Calculated properties

Calculations on oxygen-vacancy–fluorine complex near the interface of an amorphous Al$_{2}$O$_{3}$ film on amorphous InGaZnO$_{4}$ (z = 5.1 Å into amorphous Al$_{2}$O$_{3}$, with z = 0 at interface 1) with HISS (remark: one site in one model; shallow levels aren't counted) yield a stable charge across the gap of amorphous InGaZnO4 of 1 e. Calculations on interstitial-type H defect near the boundary of non-crystalline HfO$_{2}$ on non-crystalline InGaZnO$_{4}$ (3.3 Å from interface 2 in a-HfO$_{2}$, bonded to 1 O for q = +1 and to 1 Hf + 1 In for q = -1) with TASK (remark: one site in one model; shallow levels aren't counted) yield a stable charge across the gap of amorphous InGaZnO4 of 1 e. With DFT-HSE06, we obtain for interstitial H near the interface of amorphous SiO2 on amorphous InGaZnO4 (model 2) (0.9 Å into the amorphous SiO2 from interface 2, bonded to 1 O at charge +1, bonded to 1 Zn at charge -1) (remark: one site in one model; shallow levels aren't counted; its depth differs with its charge) a stable charge across the gap of amorphous InGaZnO4 of 1 e.